Calculated properties

r2SCAN predicts that Ca₂Ni₂Ge (Fdd2, No. 43) has an absorptive part of the interband relative permittivity at 3 eV of 8.2 and an absorptive part of the interband relative permittivity at 5 eV of 5.1.